Zn diffusion along the Cu(111)/N-terminated WC-type TaN(0001) coincidence interface (4:3 lattice match, 30° rotation, strains of -0.6% and -0.6% in TaN) was studied in r2SCAN meta-GGA (remark: this method missed its lab check; an idealized interface), where its energy of substitutional Zn above the most favourable Zn configuration there equals 0.00 eV and its energy of the Zn_Cu–v_Cu pair above the most favourable Zn configuration there equals 0.29 eV.